First-principles data

Task: estimate the HISS result for the (100) surface of MnGaB (Cmmm) (8.4 Å film) (remark: doubtful).
Answer: work function 4.36 eV

Task: estimate the PBEsol result for the (10-11) surface of Nb6Ru7 (R-3m) (8.7 Å film).
Answer: work function 4.16 eV

Q: What does HSE03 give for a CaAu3Sn3(110) slab (No. 11) (film thickness 8.0 Å)?
A: The work function is 3.97 eV.

Task: estimate the GAM result for a (010) film of ZrTaC2 (about 9 Å thick, with Al for the outermost Ta).
Answer: work function 4.02 eV

Q: What does WC give for a PtGe2(110) slab (No. 58) (film thickness 16.9 Å)?
A: The work function is 4.33 eV.

Task: estimate the r²SCAN result for a B1 CrN(001) slab (film thickness 18.2 Å) (remark: not the ground state).
Answer: work function 3.71 eV

Task: estimate the LDA result for an YCu4(001) slab (No. 139) (film thickness 8.9 Å).
Answer: work function 3.76 eV

Task: estimate the optPBE-vdW result for the (311) surface of Mn3Ge (Pm-3m) (6.5 Å film) (remark: doubtful).
Answer: work function 4.40 eV

Task: estimate the LDA result for the (110) surface of Ti2CrRh (P4/mmm) (4.2 Å film).
Answer: work function 4.31 eV

Q: What does r²SCAN give for the (110) surface of Y2HfP3 (I4/mmm) (13.6 Å film)?
A: The work function is 3.38 eV.

Task: estimate the r²SCAN+SOC result for a Nb2Cu(101) slab (No. 140) (film thickness 7.6 Å).
Answer: work function 4.13 eV

Q: What does HSE06 give for a Fe2Pt3Ni(101) slab (No. 123) (film thickness 10.4 Å)?
A: The work function is 4.47 eV.

Task: estimate the PBEsol result for a Nb2Ru(11-20) slab (No. 164) (film thickness 6.7 Å).
Answer: work function 4.57 eV

Q: What does HSEsol give for a film, in (110) orientation, of Ti2NbSb (around 10 Å in thickness, indices relative to the ordered structure's axes)?
A: The work function is 4.37 eV.

Task: estimate the LDA result for a Pd8AgZn2(100) slab (No. 12) (film thickness 13.1 Å).
Answer: work function 4.83 eV

Task: estimate the LDA result for a PdAuAg4(010) slab (No. 12) (film thickness 4.1 Å).
Answer: work function 4.95 eV